DFT results

- CaIrNiP2 (space group No. 119): DFT-r2SCAN lattice constant a 3.971 Å, lattice constant c 9.554 Å, density 7.781 g/cm³, mean distance to the nearest neighbour 2.461 Å, shortest distance between two atoms 2.296 Å
- CsMgAgS2 (space group Cmme), neutral Mg-on-Ag antisite, 30-atom cell: DFT-HSE06 calculated widest gap near the Fermi level 2.625 eV, calculated gap between filled and empty levels 0.266 eV, net spin moment of the cell 1 μB, largest spin moment on one atom 0.146 μB
- Au6Mg2Pd (space group No. 12): EAM (force field) lowest optical phonon at the zone centre (negative if imaginary) 58.46 cm⁻¹
- KNa2YCl6 (space group R3), O substituting for Cl (site 1 of 2), 1 in 18: RS-DDH calculated widest gap near the Fermi level 5.703 eV, calculated gap between filled and empty levels 5.703 eV, net spin moment of the cell 1 μB, largest spin moment on one atom 0.892 μB
- Ag2Bi2O2SSe (space group P4mm), Te substituting for S, 1 in 4: HSE06+D3(BJ) (remark: doubtful: it includes the strain energy of another functional's geometry) substitution energy 0.7 eV
- Bi2GeSe4 (space group No. 166), two-dimensional (2D) nanosheet, 1-layer slab: DFT-HSE06 calculated smallest direct gap 1.511 eV
- NbCo4Au (space group F-43m), neutral Au-on-Nb antisite, 24-atom cell, from the pure elements: DFT-HSE06 (remark: doubtful: it includes the strain energy of another functional's geometry) formation energy -0.5 eV
- 6R-tantalum disulphide (space group No. 160), As substitutional on Ta (As_{Ta}) (site 2 of 2), 1 out of 8: BEEF-vdW substitution energy 3.9 eV
- Pt7V (space group No. 139): DFT-HSE06 (remark: doubtful: it includes the strain energy of another functional's geometry) formation energy -0.4 eV/atom
- ordered In0.5Ga0.5Sb (space group No. 21), Sn substitutional on In (Sn_{In}) (site 2 of 2), 1 out of 9: DFT-r2SCAN (remark: doubtful: the cells may differ in a second way, such as a distortion that only some of them made, so their differences needn't come from the stated change) density of states within about 0.4 eV of the Fermi level 0.405 states/eV per atom
- epsilon1-tricopper germanide (space group No. 59): DFT-PBEsol formation energy 0.0 eV/atom
- CuAlTe2 (space group I-42d): r2SCAN+rVV10 calculated widest gap near the Fermi level 1.696 eV, calculated gap between filled and empty levels 1.696 eV [lab value: band gap = 2.06 eV]
- MgAl2Se4, Cd substituting for Al in a sheet, 1 in 8: DFT-r2SCAN (remark: doubtful) work function 6.2 eV
- Cu7Pt4Rh (space group No. 164): OFR2 density of states within about 0.4 eV of the Fermi level 0.567 states/eV per atom
- EuFe2Si2 (space group I4/mmm): DFT-HSE06 density of states within about 0.4 eV of the Fermi level 0.509 states/eV per atom, spin polarisation near the Fermi level 14.10 %, largest spin moment on one atom 6.862 μB
- Ni2Se3 (space group No. 167), neutral Se interstitial (Se_{i}), simulation box of 30 atoms: optB86b-vdW density of states within about 0.4 eV of the Fermi level 0.626 states/eV per atom
- La5In3O (space group Fmmm), Fe substituting for In (9-fold site), 1 in 12: r2SCAN+rVV10 density of states within about 0.4 eV of the Fermi level 0.833 states/eV per atom
- Sr2MnSi2O7 (space group P-421m), neutral Si vacancy, 48-atom cell: DFT-r2SCAN calculated widest gap near the Fermi level 1.098 eV, calculated gap between filled and empty levels 0.519 eV
- Pb7S8Sn (space group No. 123): DFT-r2SCAN lattice constant a 5.957 Å, lattice constant c 11.91 Å
- Al3PtRu4Ti2 (space group No. 160), (11-20) slab, 8.5 Å thick film: DFT-HSE06 (remark: doubtful: it includes the strain energy of another functional's geometry) surface energy 2.7 J/m2
- ordered GaTe0.5Se0.5 (space group No. 187), neutral Se monovacancy (V_{Se}), vs. pure elements, 32 atoms/cell: PET-OMat-S+D3(BJ) (machine-learned potential) (remark: doubtful: the cell, or its vacuum, may be too small for this result) formation energy 3.1 eV
- RhRu3Si4Y2 (space group No. 115), neutral Rh antisite on the Ru site (Rh_{Ru}) (site 3 of 3), vs. pure elements, 30 atoms/cell: optPBE-vdW (remark: doubtful: it includes the strain energy of another functional's geometry) formation energy -0.5 eV
- Ag4O4STe (space group No. 198), Ti substitutional on Ag (Ti_{Ag}) (6-fold site), 1 out of 16: DFT-HSE06 net spin moment of the cell 1 μB, largest spin moment on one atom 0.862 μB
- Y2Au2In (space group P4/mbm): DFT-r2SCAN lattice constant a 7.906 Å, lattice constant c 3.743 Å
- Co2Cu5 (space group No. 12): DFT-r2SCAN formation energy 0.1 eV/atom
- CuGa2Ni3Zr2 (space group No. 156), (11-20) slab, 4.1 Å thick film: DFT-r2SCAN density of states within about 0.2 eV of the Fermi level 0.780 states/eV per atom
- Cd3MgSSeTe4Zn2 (space group No. 8): DFT-r2SCAN volume 30 Å³/atom
- CCsNSe (space group No. 62), (010) slab, 12.7 Å thick film: DFT-HSE06 electron affinity 1.1 eV
- Ag2Ba5Sn (space group No. 69): HISS density of states within about 0.4 eV of the Fermi level 0.717 states/eV per atom
- jimboite (B2Mn3O6): DFT (LDA) (remark: not the ground state) largest spin moment on one atom 4.822 μB
- CNNbTi (space group No. 99), neutral Ti monovacancy (V_{Ti}) (next to 5 C and 1 N), vs. pure elements, 32 atoms/cell: DFT-PBEsol formation energy 5.3 eV
- C2In2TaTi3 (space group No. 156), (11-20) slab, 7.8 Å thick film: vdW-DF3-opt1 work function 3.8 eV